Q: What does PBE0-D3(BJ) on r²SCAN+rVV10 geometries give for the reaction Si-CH3 + H2 → Si-H + CH4 of one molecule with one Si-CH3 bond in carbon-doped oxide (SiCOH) with two CH3 for every three Si (amorphous Si27C18O45H54 model) (representative scissile bond of 1.83 Å, attacked Si center bearing 3 O and 1 C, departing C bearing 3 H and 1 Si, angled 109°, 110° and 113° from that bond) (remark: the glass is a bond-switching model)?
A: The calculated gamma-point energy gap of the simulation cell before exposure to the molecule is 7.88 eV, the calculated reactant-state energy gap of the cell at the Gamma point (molecule alongside) is 7.97 eV, the calculated supercell bandgap at the Γ point in the transition state is 6.59 eV and the calculated cell bandgap at the Γ point after the reaction is 7.91 eV.

Q: What does RPBE//rev-vdW-DF2 give for the reaction Rh(CH3NC(CH3)NCH2)* → Rh* + CH3NC(CH3)NCH2* on Rh(111) (remark: this method puts whole depositions too far uphill)?
A: The ΔE_rxn (species adsorbed separately) is -0.20 eV.

Q: What does ωB97M-V with measured sublimation enthalpies and rev-vdW-DF2's formation energy of the solid give for the overall reaction TiCl4(g) + 4 SiH3CH3(g) = TiSi2(s) + 2 SiCl2(g) + 4 H2(g) + 4 CH4(g) (remark: this method missed its lab check)?
A: The reaction enthalpy ΔH at T = 298 K is 0.67 eV.

Q: What does ωB97M-V//ωB97X-D3(BJ) give for the gas-phase dissociative ionization e⁻ + MoCp(CO)(NO) → Mo(CO)(NO) + Cp⁺ + 2 e⁻ (remark: not checked against measurements; the double hybrid and the other functionals disagree; a ground state's spin is unsure)?
A: The 0 K thermochemical threshold energy is 12.89 eV.